Relaxed structures from a DFT study of interstitial F at the Ga core of the 30° Shockley partial in GaSb (F-43m)

They can include metastable forms and reference structures, such as a clean host or a free molecule. Learned potentials proposed many of the starting structures, and made any amorphous part.

The defect in the perfect supercell (FGa288Sb288, charge -3), relaxed in r2SCAN:
577
Lattice="22.5373 -21.2484 0 22.5373 21.2484 0 0 0 17.3492" pbc="T T T"
Ga 25.041 -17.706 0
Sb 25.043 -15.053 0.001
Ga 20.035 -14.165 0.001
Ga 27.547 -14.166 -0.001
Sb 20.035 -11.51 0.001
Sb 27.544 -11.514 0.013
Ga 15.025 -10.625 0.001
Ga 22.539 -10.625 0.004
Ga 30.05 -10.625 0.009
Sb 15.025 -7.97 0
Sb 22.537 -7.969 0.007
Ga 10.017 -7.082 -0.001
Ga 17.528 -7.083 0.004
Ga 25.043 -7.089 0.012
Ga 32.554 -7.083 0.005
Sb 17.53 -4.428 0.003
Sb 25.046 -4.431 0.006
Sb 32.556 -4.425 0.009
Ga 5.008 -3.539 -0.001
Ga 12.522 -3.541 0.002
Ga 20.035 -3.542 0.006
Ga 27.552 -3.542 0.01
Sb 12.522 -0.886 0.002
Sb 20.035 -0.887 0.005
Sb 27.546 -0.886 0.005
Ga -0.001 0 -0.002
Ga 7.514 0.004 0.002
Ga 15.025 0.002 0.005
Ga 22.539 -0.001 0.006
Ga 30.05 -0.001 0.001
Sb 7.517 2.657 0.001
Sb 15.026 2.656 0.004
Sb 22.538 2.655 0.003
Ga 10.022 3.544 0.009
Ga 17.529 3.542 0.006
Ga 25.041 3.542 0.002
Sb 17.53 6.197 0.003
Ga 12.517 7.083 0.01
Ga 20.033 7.084 0.002
Ga 35.058 7.082 -0.001
Sb 12.528 9.736 0.002
Ga 15.025 10.63 0.006
Ga 17.53 14.161 0.002
Ga 28.813 -7.094 2.147
Ga 21.285 -17.706 2.168
Sb 21.288 -15.051 2.168
Sb 28.803 -15.048 2.17
Ga 16.277 -14.167 2.168
Ga 23.792 -14.163 2.171
Sb 16.277 -11.512 2.168
Sb 23.788 -11.508 2.175
Sb 31.3 -11.514 2.179
Ga 11.268 -10.625 2.167
Ga 18.781 -10.625 2.171
Ga 26.291 -10.618 2.176
Ga 33.803 -10.621 2.167
Sb 11.269 -7.97 2.166
Sb 18.779 -7.97 2.172
Sb 26.297 -7.962 2.183
Sb 33.809 -7.963 2.176
Ga 13.772 -7.084 2.169
Ga 21.282 -7.085 2.175
Ga 36.314 -7.091 2.168
Sb 6.262 -4.427 2.165
Sb 13.774 -4.429 2.169
Sb 21.286 -4.429 2.174
Sb 28.792 -4.434 2.182
Sb 36.308 -4.433 2.164
Ga 8.765 -3.541 2.169
Ga 16.277 -3.542 2.173
Ga 23.792 -3.545 2.174
Ga 31.293 -3.542 2.172
Ga 38.81 -3.547 2.164
Sb 1.254 -0.885 2.165
Sb 8.766 -0.886 2.168
Sb 16.278 -0.887 2.172
Sb 23.791 -0.888 2.173
Sb 31.3 -0.886 2.171
Sb 38.814 -0.89 2.163
Ga 3.756 0.003 2.168
Ga 11.271 -0.002 2.174
Ga 18.781 0 2.175
Ga 26.294 0.001 2.174
Ga 33.804 -0.004 2.166
Ga 41.316 -0.001 2.166
Sb 3.76 2.658 2.168
Sb 11.272 2.651 2.175
Sb 18.782 2.655 2.173
Sb 26.294 2.656 2.17
Sb 33.807 2.652 2.164
Sb 41.32 2.654 2.165
Ga 6.264 3.547 2.17
Ga 13.774 3.54 2.177
Ga 21.285 3.541 2.173
Ga 28.797 3.54 2.168
Ga 36.31 3.539 2.166
Sb 13.774 6.194 2.174
Sb 21.286 6.197 2.169
Sb 28.798 6.196 2.165
Sb 36.311 6.194 2.165
Ga 8.774 7.082 2.173
Ga 16.276 7.084 2.172
Ga 23.789 7.084 2.168
Ga 31.301 7.082 2.166
Sb 16.282 9.739 2.17
Sb 23.791 9.739 2.164
Sb 31.302 9.737 2.164
Ga 18.783 10.623 2.169
Ga 26.294 10.625 2.164
Sb 18.788 13.279 2.167
Sb 26.296 13.28 2.163
Ga 21.289 14.165 2.166
Ga 28.799 14.166 2.166
Sb 21.287 16.821 2.163
Ga 23.789 17.709 2.166
Sb 22.539 -18.592 4.335
Ga 25.043 -17.704 4.338
Sb 17.53 -15.054 4.335
Sb 25.046 -15.049 4.339
Ga 20.034 -14.166 4.339
Ga 27.551 -14.16 4.341
Sb 12.52 -11.513 4.334
Sb 20.032 -11.511 4.34
Sb 27.549 -11.505 4.342
Ga 15.023 -10.627 4.337
Ga 22.535 -10.624 4.344
Ga 30.056 -10.617 4.345
Sb 15.023 -7.971 4.337
Sb 22.531 -7.969 4.345
Sb 30.04 -7.962 4.341
Ga 10.017 -7.084 4.337
Ga 17.525 -7.084 4.341
Ga 25.036 -7.086 4.345
Ga 32.548 -7.092 4.343
Sb 10.018 -4.429 4.336
Sb 17.529 -4.429 4.34
Sb 25.041 -4.429 4.343
Sb 32.549 -4.433 4.338
Sb 40.066 -4.43 4.332
Ga 35.053 -3.551 4.335
Ga 5.009 -3.54 4.335
Ga 12.522 -3.545 4.34
Ga 20.033 -3.543 4.343
Ga 27.545 -3.538 4.344
Sb 5.01 -0.885 4.335
Sb 12.524 -0.891 4.34
Sb 20.034 -0.887 4.342
Sb 27.543 -0.883 4.343
Sb 35.056 -0.893 4.333
Sb 42.57 -0.887 4.333
Ga -0.002 0.001 4.335
Ga 7.513 0.002 4.338
Ga 15.026 -0.002 4.344
Ga 22.538 -0.001 4.342
Ga 30.048 0 4.341
Ga 37.559 -0.005 4.333
Sb 7.514 2.656 4.338
Sb 15.026 2.652 4.343
Sb 22.538 2.655 4.34
Sb 30.05 2.655 4.336
Sb 37.562 2.651 4.333
Ga 10.02 3.54 4.344
Ga 17.528 3.541 4.344
Ga 25.04 3.543 4.339
Ga 32.554 3.539 4.335
Ga 40.065 3.539 4.336
Sb 10.02 6.193 4.344
Sb 17.529 6.196 4.34
Sb 25.041 6.198 4.335
Sb 32.555 6.194 4.333
Ga 12.522 7.083 4.344
Ga 20.032 7.082 4.34
Ga 27.545 7.083 4.334
Ga 35.058 7.08 4.335
Sb 12.521 9.738 4.336
Sb 20.037 9.737 4.336
Sb 27.547 9.738 4.332
Ga 15.025 10.621 4.34
Ga 22.539 10.624 4.335
Ga 30.05 10.623 4.334
Sb 15.03 13.277 4.338
Sb 22.543 13.28 4.332
Sb 30.051 13.278 4.333
Ga 17.532 14.162 4.336
Ga 25.045 14.166 4.333
Sb 25.044 16.822 4.332
Ga 20.031 17.706 4.333
Ga 21.285 -17.707 6.505
Sb 21.288 -15.052 6.506
Sb 28.801 -15.047 6.511
Ga 16.276 -14.169 6.505
Ga 23.793 -14.163 6.509
Sb 16.275 -11.514 6.505
Sb 23.792 -11.508 6.51
Sb 31.304 -11.508 6.512
Ga 11.268 -10.626 6.504
Ga 18.778 -10.626 6.509
Ga 26.298 -10.622 6.514
Sb 11.268 -7.971 6.504
Sb 18.775 -7.971 6.508
Sb 26.293 -7.966 6.512
Sb 33.806 -7.972 6.509
Ga 13.771 -7.086 6.507
Ga 21.278 -7.084 6.512
Ga 28.802 -7.087 6.514
Ga 36.31 -7.09 6.507
Sb 6.262 -4.427 6.503
Sb 13.774 -4.431 6.507
Sb 21.284 -4.428 6.511
Sb 28.794 -4.429 6.512
Sb 36.308 -4.433 6.505
Ga 8.765 -3.541 6.506
Ga 16.278 -3.544 6.511
Ga 23.789 -3.543 6.513
Ga 31.299 -3.549 6.51
Ga 38.81 -3.547 6.503
Sb 1.253 -0.885 6.502
Sb 8.766 -0.886 6.505
Sb 16.279 -0.89 6.51
Sb 23.789 -0.886 6.51
Sb 31.3 -0.891 6.506
Sb 38.813 -0.89 6.501
Ga 3.756 0.003 6.505
Ga 11.271 -0.003 6.509
Ga 18.782 -0.001 6.512
Ga 26.291 0.005 6.511
Ga 33.804 -0.006 6.504
Ga 41.315 -0.002 6.503
Sb 3.759 2.658 6.505
Sb 11.271 2.65 6.51
Sb 18.782 2.654 6.511
Sb 26.293 2.659 6.506
Sb 33.806 2.65 6.502
Sb 41.319 2.654 6.503
Ga 6.263 3.546 6.509
Ga 13.773 3.541 6.513
Ga 21.285 3.541 6.51
Ga 28.797 3.542 6.505
Ga 36.309 3.537 6.503
Sb 13.774 6.196 6.512
Sb 21.286 6.196 6.507
Sb 28.798 6.197 6.502
Sb 36.31 6.193 6.502
Ga 8.769 7.086 6.513
Ga 16.277 7.082 6.512
Ga 23.788 7.084 6.505
Ga 31.302 7.081 6.503
Sb 16.279 9.737 6.508
Sb 23.792 9.739 6.502
Sb 31.302 9.736 6.502
Ga 11.274 10.62 6.511
Ga 18.782 10.623 6.506
Ga 26.295 10.624 6.502
Sb 18.788 13.278 6.502
Sb 26.298 13.28 6.5
Ga 21.289 14.165 6.502
Ga 28.8 14.166 6.503
Sb 21.287 16.821 6.5
Ga 23.79 17.708 6.503
Sb 22.54 -18.592 8.672
Ga 25.043 -17.703 8.676
Sb 17.53 -15.054 8.673
Sb 25.046 -15.048 8.677
Ga 20.033 -14.167 8.676
Ga 27.551 -14.16 8.683
Sb 12.52 -11.512 8.672
Sb 20.032 -11.512 8.675
Sb 27.55 -11.505 8.682
Ga 15.023 -10.627 8.675
Ga 22.535 -10.625 8.679
Ga 30.057 -10.618 8.682
Sb 15.023 -7.971 8.675
Sb 22.532 -7.969 8.677
Sb 30.041 -7.963 8.685
Ga 10.017 -7.082 8.675
Ga 17.526 -7.085 8.68
Ga 25.037 -7.087 8.683
Ga 32.55 -7.093 8.678
Sb 10.018 -4.428 8.674
Sb 17.53 -4.43 8.678
Sb 25.041 -4.429 8.679
Sb 32.55 -4.434 8.679
Sb 40.067 -4.429 8.67
Ga 35.053 -3.55 8.677
Ga 5.009 -3.539 8.673
Ga 12.522 -3.544 8.677
Ga 20.034 -3.543 8.682
Ga 27.545 -3.538 8.681
Sb 5.01 -0.884 8.672
Sb 12.524 -0.89 8.676
Sb 20.035 -0.887 8.68
Sb 27.543 -0.883 8.676
Sb 35.056 -0.893 8.672
Sb 42.571 -0.887 8.67
Ga -0.001 0.001 8.673
Ga 7.514 0.003 8.675
Ga 15.027 -0.002 8.679
Ga 22.538 -0.001 8.681
Ga 30.047 0 8.675
Ga 37.558 -0.005 8.672
Sb 7.515 2.658 8.676
Sb 15.028 2.652 8.679
Sb 22.539 2.655 8.677
Sb 30.05 2.655 8.672
Sb 37.562 2.651 8.671
Ga 10.02 3.54 8.678
Ga 17.53 3.542 8.681
Ga 25.041 3.544 8.677
Ga 32.554 3.539 8.672
Ga 40.065 3.539 8.673
Sb 10.02 6.193 8.679
Sb 17.529 6.197 8.68
Sb 25.042 6.199 8.673
Sb 32.555 6.194 8.67
Ga 12.522 7.084 8.683
Ga 20.033 7.083 8.678
Ga 27.546 7.083 8.672
Ga 35.058 7.081 8.672
Sb 12.521 9.739 8.684
Sb 20.037 9.738 8.673
Sb 27.547 9.739 8.67
Ga 15.025 10.622 8.679
Ga 22.539 10.625 8.671
Ga 30.05 10.624 8.672
Sb 15.031 13.278 8.674
Sb 22.544 13.28 8.668
Sb 30.051 13.279 8.671
Ga 17.532 14.163 8.671
Ga 25.045 14.167 8.67
Sb 25.044 16.822 8.669
Ga 20.032 17.706 8.67
Ga 21.286 -17.706 10.843
Sb 21.288 -15.051 10.843
Ga 16.276 -14.167 10.843
Ga 23.792 -14.163 10.847
Sb 16.277 -11.512 10.842
Sb 23.789 -11.508 10.846
Sb 31.3 -11.515 10.846
Ga 11.268 -10.625 10.842
Ga 18.78 -10.626 10.847
Sb 11.269 -7.969 10.842
Sb 18.779 -7.97 10.846
Sb 26.299 -7.962 10.843
Sb 33.811 -7.963 10.843
Ga 13.773 -7.083 10.845
Ga 21.283 -7.085 10.849
Ga 36.316 -7.09 10.847
Sb 6.262 -4.426 10.84
Sb 13.775 -4.428 10.845
Sb 21.287 -4.429 10.849
Sb 28.792 -4.432 10.841
Sb 36.31 -4.431 10.845
Ga 8.765 -3.539 10.843
Ga 16.278 -3.542 10.848
Ga 31.293 -3.541 10.848
Ga 38.812 -3.546 10.841
Sb 1.255 -0.885 10.839
Sb 8.767 -0.885 10.842
Sb 16.279 -0.887 10.848
Sb 23.791 -0.887 10.848
Sb 31.3 -0.885 10.842
Sb 38.815 -0.889 10.839
Ga 3.757 0.004 10.842
Ga 11.271 -0.001 10.845
Ga 26.294 0.002 10.848
Ga 33.804 -0.003 10.842
Ga 41.317 -0.001 10.84
Sb 3.76 2.658 10.843
Sb 11.273 2.652 10.845
Sb 18.783 2.655 10.848
Sb 26.294 2.657 10.844
Sb 33.807 2.653 10.839
Sb 41.32 2.655 10.84
Ga 6.264 3.548 10.847
Ga 13.775 3.541 10.848
Ga 21.286 3.541 10.848
Ga 28.798 3.541 10.843
Ga 36.309 3.54 10.841
Sb 13.774 6.195 10.849
Sb 21.287 6.197 10.844
Sb 28.799 6.196 10.839
Sb 36.311 6.195 10.84
Ga 23.79 7.084 10.843
Ga 31.302 7.082 10.84
Sb 16.281 9.74 10.846
Sb 23.791 9.739 10.839
Sb 31.303 9.738 10.839
Ga 18.783 10.624 10.842
Ga 26.294 10.626 10.84
Sb 18.789 13.279 10.837
Sb 26.296 13.281 10.838
Ga 21.289 14.166 10.837
Ga 28.799 14.168 10.841
Sb 21.288 16.821 10.837
Ga 23.79 17.709 10.84
Sb 28.803 -15.047 10.851
Ga 26.292 -10.617 10.851
Ga 33.803 -10.62 10.856
Ga 28.815 -7.093 10.881
Ga 23.792 -3.544 10.852
Ga 18.782 0 10.85
Ga 8.774 7.082 10.852
Ga 16.276 7.085 10.85
Sb 22.539 -18.594 13.009
Ga 25.042 -17.706 13.013
Sb 17.531 -15.052 13.01
Sb 25.044 -15.053 13.014
Ga 20.034 -14.165 13.013
Ga 27.547 -14.166 13.025
Sb 12.521 -11.511 13.009
Sb 20.034 -11.51 13.014
Sb 27.545 -11.513 13.011
Ga 15.025 -10.625 13.013
Ga 22.539 -10.625 13.019
Ga 30.051 -10.625 13.019
Sb 15.026 -7.97 13.012
Sb 22.537 -7.969 13.016
Sb 30.061 -7.976 13.035
Ga 10.017 -7.081 13.011
Ga 17.529 -7.083 13.017
Ga 25.043 -7.088 13.015
Ga 32.554 -7.083 13.016
Sb 10.018 -4.426 13.01
Sb 17.531 -4.428 13.016
Sb 25.046 -4.429 13.017
Sb 32.558 -4.424 13.007
Sb 40.069 -4.43 13.007
Ga 5.009 -3.538 13.01
Ga 12.522 -3.54 13.014
Ga 20.035 -3.542 13.019
Ga 27.552 -3.541 13.014
Ga 35.059 -3.541 13.018
Sb 5.011 -0.884 13.01
Sb 12.523 -0.885 13.014
Sb 20.035 -0.887 13.018
Sb 27.546 -0.885 13.014
Sb 35.061 -0.886 13.009
Sb 42.572 -0.887 13.007
Ga 0 0 13.009
Ga 7.514 0.005 13.012
Ga 15.026 0.002 13.017
Ga 22.54 -0.001 13.019
Ga 30.05 -0.001 13.015
Ga 37.563 0.001 13.009
Sb 7.517 2.658 13.014
Sb 15.027 2.657 13.017
Sb 22.539 2.655 13.015
Sb 30.051 2.655 13.01
Sb 37.564 2.656 13.008
Ga 10.022 3.545 13.013
Ga 17.53 3.543 13.018
Ga 25.042 3.543 13.015
Ga 32.554 3.541 13.009
Ga 40.067 3.541 13.01
Sb 10.015 6.193 13.025
Sb 17.531 6.198 13.017
Sb 25.043 6.198 13.01
Sb 32.555 6.196 13.007
Ga 12.517 7.084 13.016
Ga 20.034 7.084 13.014
Ga 27.547 7.084 13.009
Ga 35.058 7.082 13.01
Sb 12.528 9.736 13.018
Sb 20.035 9.739 13.011
Sb 27.548 9.739 13.007
Ga 15.025 10.631 13.014
Ga 22.537 10.626 13.009
Ga 30.051 10.626 13.009
Sb 15.031 13.286 13.02
Sb 22.54 13.281 13.007
Sb 30.052 13.281 13.008
Ga 17.53 14.161 13.005
Ga 25.042 14.168 13.008
Sb 25.043 16.823 13.008
Ga 20.032 17.706 13.007
Ga 21.288 -17.704 15.179
Sb 28.808 -15.057 15.186
Sb 21.29 -15.049 15.18
Ga 16.277 -14.167 15.18
Ga 23.793 -14.161 15.183
Sb 16.278 -11.511 15.18
Sb 23.797 -11.506 15.185
Sb 31.302 -11.489 15.187
Ga 11.269 -10.624 15.179
Ga 18.781 -10.625 15.184
Ga 26.305 -10.619 15.188
F 31.306 -8.858 15.187
Sb 11.27 -7.969 15.178
Sb 18.782 -7.969 15.184
Sb 26.291 -7.961 15.186
Sb 33.79 -7.972 15.184
Ga 13.773 -7.082 15.182
Ga 21.287 -7.084 15.187
Ga 28.802 -7.085 15.189
Ga 36.279 -7.092 15.183
Sb 6.262 -4.425 15.177
Sb 13.775 -4.427 15.181
Sb 21.288 -4.428 15.186
Sb 28.793 -4.426 15.185
Sb 36.321 -4.432 15.179
Ga 8.765 -3.538 15.18
Ga 16.278 -3.54 15.185
Ga 23.794 -3.545 15.188
Ga 31.303 -3.55 15.184
Ga 38.815 -3.538 15.177
Sb 1.252 -0.887 15.177
Sb 8.767 -0.883 15.18
Sb 16.278 -0.885 15.185
Sb 23.792 -0.888 15.186
Sb 31.302 -0.891 15.181
Sb 38.82 -0.883 15.175
Ga 3.755 0 15.18
Ga 11.271 0.004 15.184
Ga 18.782 0 15.187
Ga 26.296 -0.001 15.186
Ga 33.804 -0.002 15.178
Ga 41.321 0.002 15.177
Sb 3.757 2.653 15.18
Sb 11.271 2.657 15.184
Sb 18.783 2.655 15.185
Sb 26.294 2.655 15.182
Sb 33.807 2.654 15.177
Sb 41.323 2.657 15.177
Ga 6.258 3.543 15.184
Ga 13.773 3.547 15.187
Ga 21.286 3.542 15.185
Ga 28.798 3.541 15.18
Ga 36.309 3.54 15.178
Sb 13.772 6.201 15.186
Sb 21.288 6.197 15.181
Sb 28.799 6.197 15.177
Sb 36.311 6.196 15.177
Ga 8.765 7.119 15.187
Ga 16.276 7.086 15.186
Ga 23.79 7.084 15.18
Ga 31.302 7.083 15.178
Sb 16.277 9.741 15.183
Sb 23.792 9.74 15.176
Sb 31.303 9.738 15.176
Ga 11.268 10.626 15.187
Ga 18.779 10.624 15.18
Ga 26.294 10.626 15.177
Sb 18.782 13.28 15.177
Sb 26.296 13.281 15.175
Ga 21.284 14.165 15.176
Ga 28.799 14.168 15.178
Sb 21.286 16.82 15.175
Ga 23.788 17.707 15.177
Sb 22.538 -18.593 17.347
Sb 17.531 -15.052 17.347
Sb 12.522 -11.511 17.347
Sb 30.06 -7.976 17.341
Sb 10.018 -4.427 17.347
Sb 40.067 -4.43 17.344
Ga 35.058 -3.542 17.342
Sb 5.01 -0.884 17.347
Sb 35.061 -0.886 17.345
Sb 42.571 -0.887 17.345
Ga 37.563 0 17.345
Sb 30.05 2.655 17.347
Sb 37.564 2.655 17.345
Ga 32.554 3.54 17.347
Ga 40.067 3.541 17.347
Sb 10.015 6.193 17.347
Sb 25.043 6.197 17.347
Sb 32.555 6.196 17.345
Ga 27.546 7.083 17.347
Sb 20.036 9.739 17.347
Sb 27.547 9.738 17.344
Ga 22.538 10.625 17.346
Ga 30.05 10.625 17.346
Sb 15.03 13.285 17.342
Sb 22.54 13.281 17.343
Sb 30.051 13.28 17.345
Ga 25.042 14.167 17.345
Sb 25.043 16.822 17.345
Ga 20.03 17.706 17.346
